Computed values

crystal, symmetry, theory, enthalpy of mixing ΔH_mix from the I-4 end members In₄AlSb₅ and In₄AlBi₅ [meV per atom]
In₄AlBi₂Sb₃ (indium aluminum bismuth antimonide), "P1, triclinic", PBEsol, 1.601